{"formula": "cubic Y2O3", "sg": "Ia-3, no. 206", "case": "N incorporated on the O sublattice next to Si incorporated on the Y sublattice, charge +3, spin 1/2, on the Y site with 6 O at a mean 2.28 Å, about C1 symmetry, nucleus: Y with 6 O at 2.17 to 2.66 Å, 3.48 Å from the atom with the most spin", "xc": "DD-PBE0 on HSE06 geometries", "remark": "the isotropic part lacks core polarization", "A_iso(⁸⁹Y) [MHz]": -4.22, "axial component b of the ⁸⁹Y hyperfine tensor (where A∥ = a + 2b) [MHz]": -0.80}